Calculations on cadmium hafnate [No. 148] (+2.4% (10-10) biaxial strain) with PET-OMAD-S (machine-learned potential) (remark: without LO-TO splitting) yield an ω_max(Γ) of 625 cm⁻¹.